Computed values

Ca2Os2O7 (space group Fd-3m, #227)
functional: r²SCAN
maximum local magnetic moment: 1.41 μB
magnetic polarization J: 0.52 T

K2CoFeO4 (space group Pc, #7)
functional: r²SCAN+U
maximum local magnetic moment: 3.64 μB
magnetic polarization J: 0.09 T
energy change from FM to the most stable non-FM ordering: -314 meV per magnetic atom

Bi2WO6 (bismuth tungstate) (space group Pca21, #29)
functional: HSE06+D3
calculated minimum vertical gap between the valence and conduction bands: 3.34 eV
calculated band gap in the presence of spin-orbit coupling: 3.26 eV
mass density: 9.71 g cm⁻³
E_compound − E_competing phases: -47 meV/atom
experiment: density 9.5 g/cm³

Sn16ICl8F55 (space group P4mm, #99)
functional: r²SCAN+rVV10
formation energy from the elements: -2.44 eV atom⁻¹

VCl2 (vanadium(II) chloride) (space group Pmma, #51)
functional: r²SCAN linear response
linear-response magnon bandwidth W: 118 meV
linear-response Curie–Weiss temperature Θ_CW: -467 K
magnon velocity from linear response: 44.5 km/s
experiment: VCl2 (CdI2 type, P-3m1): Curie-Weiss temperature -437 K (magnetic susceptibility)

CaNiSi (space group Pnma, #62)
functional: r²SCAN
mass density: 4.14 g cm⁻³
E_compound − E_competing phases: 84 meV/atom
E_coh: 4.31 eV atom⁻¹
density of states at the Fermi energy: 0.58 per eV per atom

Cs2CrI4 (space group P-1)
functional: r²SCAN+rVV10
mass density: 4.65 g cm⁻³
E_coh: 2.84 eV atom⁻¹

Na2SnSeS2 (space group Cc, #9)
functional: r²SCAN
formation energy from the elements: -0.94 eV atom⁻¹

CsIrSe2 (space group R-3m, #166)
functional: r²SCAN with spin-orbit coupling
VBM spin splitting (r2SCAN): 0.000 meV
r2SCAN Rashba coefficient α_R at the valence band maximum: 0.00 eV Å
spin splitting at the bottom of the conduction band with the r2SCAN meta-GGA: 0.000 meV
CBM Rashba splitting parameter calculated with r²SCAN: 0.00 eV Å
valence-band-edge valley splitting calculated with r²SCAN: 0.000 meV

PtGaAl (space group F-43m, #216)
functional: r²SCAN
elastic bulk modulus: 141 GPa
shear modulus of elasticity: 32 GPa
Young's modulus: 90 GPa

MnCoSi (space group P-62m, #189)
functional: r²SCAN
mass density: 6.66 g cm⁻³
E_compound − E_competing phases: 11 meV/atom
E_coh: 4.66 eV atom⁻¹
density of states at the Fermi energy: 0.38 per eV per atom

AgCuF6 (space group P312)
functional: r²SCAN
K_0: 75 GPa

KNbW2Se6 (space group P-62m, #189)
functional: r²SCAN+rVV10
formation energy from the elements: -0.89 eV atom⁻¹

VMnCo2 (space group Fm-3m)
functional: r²SCAN
formation energy from the elements: -0.21 eV atom⁻¹

Sc2Rh3Sn3 (space group P63/mcm, #193)
functional: GGA-PBE
mass density: 8.04 g cm⁻³
E_compound − E_competing phases: 115 meV/atom
E_coh: 5.01 eV atom⁻¹
density of states at the Fermi energy: 0.63 per eV per atom

CaCuN (space group I4/mmm, #139), non-spin-polarized
functional: HSE
calculated band gap E_g: 0.74 eV